DFT results

Within r2SCAN, Na3OPS3 (Cmc21) is found to have an ε_STH − ε_VBM of 1.69 eV and a self-trapping energy EST of a hole of 0.63 eV.
WTe3O12 (P-1) was studied in r2SCAN+rVV10, where its ε_STH − ε_VBM equals 1.74 eV and its self-trapping energy EST of a hole equals 0.58 eV.
AsO3Sc (R3m) was studied in r2SCAN, where its ε_STH − ε_VBM equals 1.68 eV and its self-trapping energy EST of a hole equals 0.657 eV.
Within r2SCAN+rVV10, alpha-B2O3 (P3121) is found to have an ε_STH − ε_VBM of 2.17 eV and a self-trapping energy EST of a hole of 0.776 eV.
Within r2SCAN, scheelite-type O4PbW is found to have an ε_STH − ε_VBM of 1.01 eV, a self-trapping energy EST of a hole of 0.27 eV and a STH level depth on oxygen of 0.00 eV.
Within r2SCAN+rVV10, TlBC4N4 (I41/a) is found to have an ε_STH − ε_VBM of 2.41 eV and a self-trapping energy EST of a hole of 1.11 eV.
Within r2SCAN, β-GaNaO2 is found to have an ε_STH − ε_VBM of 1.86 eV and a self-trapping energy EST of a hole of 0.68 eV.
K3O8Ta (I-42m) was studied in r2SCAN, where its ε_STH − ε_VBM equals 2.80 eV, its self-trapping energy EST of a hole equals 1.25 eV and its STH level depth on oxygen equals 2.80 eV.
Within r2SCAN, PPbRbS4 (P212121) is found to have an ε_STH − ε_VBM of 1.26 eV and a self-trapping energy EST of a hole of 0.38 eV.
Within r2SCAN, h-InO3Y is found to have an ε_STH − ε_VBM of 1.29 eV and a self-trapping energy EST of a hole of 0.368 eV.
Within r2SCAN, ilmenite-type GeO3Zn is found to have an ε_STH − ε_VBM of 1.21 eV and a self-trapping energy EST of a hole of 0.40 eV.
K2NiF4-type Ca2GeO4 (I4/mmm) was studied in r2SCAN, where its ε_STH − ε_VBM equals 1.98 eV and its self-trapping energy EST of a hole equals 0.519 eV.
Ca5Ga6O14 (Cmc21) was studied in r2SCAN, where its ε_STH − ε_VBM equals 2.52 eV and its self-trapping energy EST of a hole equals 1.086 eV.
Ba4O6Zr (R-3c) was studied in r2SCAN, where its ε_STH − ε_VBM equals 1.37 eV and its self-trapping energy EST of a hole equals 0.407 eV.
Within r2SCAN, AlB2BiO6 (C2) is found to have an ε_STH − ε_VBM of 2.43 eV and a self-trapping energy EST of a hole of 0.842 eV.
O3ScY (Ibca) was studied in r2SCAN, where its ε_STH − ε_VBM equals 1.72 eV and its self-trapping energy EST of a hole equals 0.611 eV.
Within r2SCAN, CN4Sr4 (Pnma) is found to have an ε_STH − ε_VBM of 0.66 eV and a self-trapping energy EST of a hole of 0.26 eV.
Within r2SCAN, zircon-type BO4Ta is found to have an ε_STH − ε_VBM of 1.01 eV and a self-trapping energy EST of a hole of 0.094 eV.
Within r2SCAN, Al2O4Zn spinel is found to have an ε_STH − ε_VBM of 1.00 eV and a self-trapping energy EST of a hole of 0.225 eV.
θ-Al2O3 was studied in r2SCAN, where its ε_STH − ε_VBM equals 2.08 eV and its self-trapping energy EST of a hole equals 0.683 eV.
O5PSb (C2/c) was studied in r2SCAN, where its ε_STH − ε_VBM equals 2.30 eV and its self-trapping energy EST of a hole equals 0.963 eV.
Within r2SCAN, scheelite-type BaO4W is found to have an ε_STH − ε_VBM of 2.28 eV and a self-trapping energy EST of a hole of 0.597 eV.
AsCuO4Pb (P-1) was studied in r2SCAN, where its ε_STH − ε_VBM equals 1.06 eV and its self-trapping energy EST of a hole equals 0.48 eV.
Within r2SCAN, CaSO4 (I41/amd) is found to have an ε_STH − ε_VBM of 2.17 eV and a self-trapping energy EST of a hole of 0.777 eV.